PBE run on CuAsO2 [P21/m], at 4 GPa finished: enthalpy with the P3m1 phase taken as zero = -236.9 meV atom⁻¹
PBE run on CdMnTe2 [R3m], at 1.5 GPa (remark: doubtful: it includes the strain energy of another functional's geometry) finished: enthalpy with the P3m1 phase taken as zero = -3.40 meV atom⁻¹
PET-MAD-S 1.6 (machine-learned potential) run on Y2CdSe4 [P-6m2], at 1.5 GPa finished: enthalpy with the P3m1 phase taken as zero = -77.30 meV atom⁻¹